Calculated properties

the gas-phase abstraction Ru(EtCp)(dmpd) + H → Ru(CH3C(CH2)CHC(CH2)CH2)(EtCp) + H2, dmpd: 2,4-dimethylpentadienyl by ωB97X-D3(BJ) => Ru Hirshfeld charge (first product) 0.41 e, newly formed H–H bond length in the second product 0.76 Å, Mayer bond index for the second product's new H-H bond 1.00
the gas-phase abstraction Ru(cymene)(chd) + H → Ru(cyclo[CH2CHCHCHCHCH])(cymene) + H2, chd: 1,3-cyclohexadiene, cymene: p-cymene by ωB97X-D3(BJ) => Ru Hirshfeld charge (first product) 0.29 e, newly formed H–H bond length in the second product 0.76 Å, Mayer bond index for the second product's new H-H bond 1.00
gas-phase abstraction Ru(PhEt)(chd) + CH3 → Ru(cyclo[C(CH2CH2)CHCHCHCHCH])(chd) + CH4, PhEt: ethylbenzene, chd: 1,3-cyclohexadiene by ωB97X-D3(BJ) => Ru Hirshfeld charge (first product) 0.32 e, newly formed C–H bond distance in product 2 1.10 Å, Mayer bond index for the C-H bond formed in the second product 1.00, Hirshfeld charge on C in the second product -0.17 e
gas-phase abstraction Ru(EtCp)(dmpd) + CH3 → Ru(cyclo[C(CHCH3)CHCHCHCH])(dmpd) + CH4, dmpd: 2,4-dimethylpentadienyl by ωB97X-D3(BJ) => Ru Hirshfeld charge (first product) 0.34 e, newly formed C–H bond distance in product 2 1.10 Å, Mayer bond index for the C-H bond formed in the second product 1.00, Hirshfeld charge on C in the second product -0.17 e